Calculated properties

Compound  Symmetry  Case  Method  Remark  Net moment [μB/atom]
MgMn₂Rh₃  P4/mmm  -  r2SCAN+rVV10  -  1.3
TiPd2Zn3  P4mm  (110) surface, 9.0 Å film  GGA-PBEsol  -  0.1
NaPrS₂(112̄0) surface  R3̄m  6.1 Å film  GGA-PBEsol  -  0.5
Co₄MnTe₆  R3̄  -  HSE  not the ground state  0.7
Ni(101̄1) surface  R3̄m  10.5 Å film  HISS  doubtful: the cells may be in different spin or electronic states, so their differences needn't come from the stated change  0.9
FeIr₄Rh₃(010) surface  C2/m  6.7 Å film  optB88-vdW  doubtful  0.3
B2 CoSc(110) surface  -  13.0 Å film  r²SCAN  -  0.2
Ti2CoCu  P4mm  (110) surface, 6.4 Å film  GGA-PBEsol  -  0.0
GaRhTiV(110) surface  F4̄3m  8.6 Å film  GGA-PBEsol  -  0.6
Co₃ScTi₂(110) surface  P4/mmm  8.4 Å film  r2SCAN+rVV10  doubtful  0.2
CoRh₄  C2/m  -  LDA  -  0.4
FeGeHf  I4/mmm  -  GGA-PBEsol  -  0.5
FePt₂(001) surface  I4/mmm  5.7 Å film  LDA  -  1.3
Cu₄MnTe₄(001) surface  I4̄2m  17.7 Å film  BEEF-vdW  -  0.4
AgAs₂Ce(100) surface  P4/nmm  4.0 Å film  LDA  -  0.2
F₂NpO₂  R3̄m  free-standing 2D crystal, 2 layers  mBEEF  -  0.2
CrIr₄  -  (110)-oriented film, about 8 Å thick ({210} on the underlying cubic axes), with Au for the outermost Ir  HSE  -  0.5
Ca2MnN3  P-1  (001) surface, 11.5 Å film  r²SCAN  -  0.2
Fe₂Ni₃PdPt₂  C2/m  -  r²SCAN  -  1.3
FeH₃Na(112̄0) surface  P6₃/mmc  7.5 Å film  HSE  doubtful: the cells may be in different spin or electronic states, so their differences needn't come from the stated change  0.4
Fe₄Hf₅Mn(101) surface  P4/mmm  12.2 Å film  GGA-PBEsol  -  0.3
Se₈SiV₄(001) surface  F4̄3m  5.0 Å film  r²SCAN  -  0.6
Br₆CrCs₂K  Fm3̄m  -  r²SCAN  -  0.3
MnSiSr  P4/nmm  -  GGA-PBEsol  -  0.7
As₂CoO₆(112̄0) surface  P3̄1m  9.6 Å film  r²SCAN  not the ground state  0.3
Fe2RhAu  -  (100) film, about 8 Å thick ({110} on the underlying tetragonal axes), with Ag for the outermost Au  TM  -  1.7
EuHBr  P4/nmm  (100) surface, 6.1 Å film  GGA-PBEsol  -  2.3
LaNi9In2  P4/mbm  -  AM05  -  0.0
Ta5Fe  P4/mmm  (110) surface, 9.0 Å film  HSE  -  0.1
GeMn₂NV  I4/mcm  -  GGA-PBEsol  -  0.4
Zr2Fe3Si  P63/mmc  -  N12  -  0.6
CrPt₃(0001) surface  P6₃/mmc  6.7 Å film  GGA-PBEsol  -  0.7